Computed values

* amorphous SiO2 with 4.1×10¹⁴ OH/cm², Mo(CO)6 adsorbed on a full inhibitor layer of methanesulfonic acid (bound by MeSO3H + OH* → CH3SO3* + H2O; 3.4 per nm²), less one molecule per cell,, cell footprint 1.45 nm²: transition-state theory on rev-vdW-DF2//r2SCAN+rVV10 (remark: not checked against measurements; one patch of a glass that a learned potential made; the slab has a lower form; with estimated vibrations) Arrhenius activation energy of molecular desorption at 250 °C 0.68 eV, log10 of the molecular desorption rate constant in s⁻¹ at 150 °C 8.3, log10 of the molecular desorption rate constant in s⁻¹ at 250 °C 9.9, log10 of the molecular desorption rate constant in s⁻¹ at 350 °C 10.9